Calculations on Lu2MnCo2 (Immm) (in the unit cell of Y2MnCo2) with DFT (PBEsol) (remark: without LO-TO splitting) yield a highest zone-center phonon frequency of 218 cm⁻¹.
With rVV10, we obtain for SnPb3F4Br4 (Cm) (-1.6% uniaxial deformation along [010]) (remark: without LO-TO splitting) a highest zone-center phonon frequency of 344 cm⁻¹.